Task: estimate the r²SCAN result for MgTb₈O₈Cl₁₀ [P-3m1].
Answer: cell volume per atom 20.6 Å^3/atom

Q: What does r²SCAN give for LuMnB2 [Pnma]?
A: The mass density is 9.06 g/cc and the density of states at the Fermi level is 0.28 per eV per atom.